1. cubic boron nitride, +2.25% [110]/[001] shear strain: r2SCAN strain energy per atom 4.341 meV per atom, τ 10.51 GPa
2. FePtNi10 in C2/m, -2.4% uniaxial strain along [010], other dimensions held: HSE06 total magnetic moment per atom 1.0 μ_B/atom